First-principles data

1. Pd9Ga2Te [P4/mmm]: r2SCAN ΔH_f -0.4 eV/atom